[r2SCAN+rVV10 with HSE06 band edges] rock-salt KI (100) on cubic BAs (110): valence band step from BAs to KI = -0.88 eV, conduction band step from BAs to KI = 2.07 eV
[r2SCAN+rVV10] tetragonal HgCdTe2 (001) [zincblende (100)] on tetragonal InGaSb2 (001) [zincblende (100)], fit 2 (remark: not checked against measurements): valence band step from InGaSb2 to HgCdTe2 = -0.32 eV, conduction band step from InGaSb2 to HgCdTe2 = -0.13 eV
[r2SCAN+rVV10] Cmcm VB(010) on Fm-3m Pd(100): work of interfacial separation = 4.97 J m⁻², shortest interatomic distance across the interface = 2.29 Å, contact potential difference Φ(VB) − Φ(Pd) = -1.56 eV
[r2SCAN+rVV10] η′-Cu6Sn5 (100)/tetragonal InGaP2 (100) [zincblende (110)] junction: shortest interatomic distance across the interface = 2.25 Å, potential step due to the interface dipole = -0.04 eV
[r2SCAN+rVV10 with HSE06 band edges] hexagonal MgTe (10-10) on monoclinic LuTaO4 (010): valence band step from LuTaO4 to MgTe = 3.38 eV, conduction band step from LuTaO4 to MgTe = 0.78 eV
[r2SCAN+rVV10] cubic InSb (110)/trigonal Sm2O2Se (01-11) junction: work of interfacial separation = 0.34 J m⁻², shortest interatomic distance across the interface = 2.29 Å, potential step due to the interface dipole = 0.80 eV
[r2SCAN] LaOs2 on CdSe(0001): interfacial energy σ = -1.48 J m⁻²
[r2SCAN+rVV10 with HSE06 band edges] cubic ZrN (100)/rhombohedral BaGeF6 (10-10) (remark: this method failed a lab check: a barrier's change between two metals on one substrate): E_c − E_F at the interface = 1.57 eV, E_F − E_v at the interface = 6.98 eV
[a dielectric-dependent hybrid + spin-orbit coupling] BiAlO3/NaTaO3 heterojunction, strained to NaTaO3 (001) (remark: this method failed a lab check: barrier for electrons): conduction band step from BiAlO3 to NaTaO3 = 0.993 eV
[r2SCAN+rVV10] chalcopyrite MgGeAs2 (110)/orthorhombic Sr2Sn (001) junction: work of interfacial separation = 1.24 J m⁻², shortest interatomic distance across the interface = 2.68 Å, potential step due to the interface dipole = 1.54 eV
[HSE06 + spin-orbit coupling] InGaAs (18.75% In)/InAlP (50% In) heterojunction, strained to GaAs (001): conduction band step from In0.1875Ga0.8125As to In0.5Al0.5P = 0.324 eV, valence band step from In0.5Al0.5P to In0.1875Ga0.8125As = 0.841 eV, theoretical bandgap of In0.1875Ga0.8125As = 1.035 eV, theoretical bandgap of In0.5Al0.5P = 2.199 eV
[r2SCAN+rVV10] orthorhombic P2O5 (100)/zinc-blende BeTe (110) junction: work of interfacial separation = 0.22 J m⁻², shortest interatomic distance across the interface = 1.70 Å, potential step due to the interface dipole = -0.63 eV
[r2SCAN with HSE06 band edges] Hf3Rh5 on a ZnO (0001) substrate (remark: this method failed its lab check): E_c − E_F at the interface = -0.84 eV, E_F − E_v at the interface = 3.34 eV
[r2SCAN] amorphous La0.8Nb0.2O1.7/single-layer WS2 (remark: a learned potential made the glass; this method failed its lab check): mass density of the insulator = 5.652 g cm⁻³, ion-clamped dielectric constant of the insulator = 4.124
[r2SCAN+rVV10 with HSE06 band edges] R3m MoS2(0001) on Pnma CaSc2O4(100): valence band step from CaSc2O4 to MoS2 = 0.21 eV, conduction band step from CaSc2O4 to MoS2 = -3.58 eV
[r2SCAN+rVV10 with HSE06 band edges] perovskite Ti3AlC (100)/cubic GeTe (100) (remark: this method failed a lab check: a barrier's change between two metals on one substrate): E_c − E_F at the interface = -0.03 eV, E_F − E_v at the interface = 0.31 eV
[r2SCAN+rVV10] SnO2-ended BaSnO3 (001) (cubic perovskite structure)–Ir (001) interface: vertical distance across the interface = 2.08 Å
[r2SCAN+rVV10 with dielectric-dependent hybrid r2SCAN band edges] cubic AlP (110) on cubic AlAs (110): valence band step from AlAs to AlP = -0.72 eV
[r2SCAN+rVV10 with HSE06 band edges] orthorhombic PtSi (101)/orthorhombic PtO2 (010) (remark: this method failed a lab check: a barrier's change between two metals on one substrate): E_c − E_F at the interface = 0.95 eV, E_F − E_v at the interface = 1.16 eV
[r2SCAN+rVV10] R-3m PdCoO2(0001) on Fm-3m NaH(100) (remark: this method failed a lab check: work of separation): work of interfacial separation = 1.96 J m⁻²
[r2SCAN+rVV10] WSi-ended W5Si3 (110) (W5Si3 structure)–CoAl (110) interface: work of separation (WoS) = 4.20 J m⁻², metal–substrate work of adhesion W_a (not exceeding 2σ_metal) = 4.20 J m⁻², equilibrium wetting angle θ_eq = 55 °, vertical distance across the interface = 1.91 Å
[r2SCAN+rVV10 with HSE06 band edges] LaGaO3 (120) (orthorhombic perovskite structure)–Sn (100) interface: E_c − E_F at the interface = 1.60 eV
[r2SCAN+rVV10 with HSE06 band edges] hexagonal Ti3Se4 (10-10)/rhombohedral GaF3 (10-14) (remark: this method failed a lab check: a barrier's change between two metals on one substrate): E_c − E_F at the interface = 0.22 eV, E_F − E_v at the interface = 7.54 eV
[r2SCAN with HSE06 band edges] Nb on a c-BN (110) substrate (remark: this method failed its lab check): E_c − E_F at the interface = 3.07 eV, E_F − E_v at the interface = 2.71 eV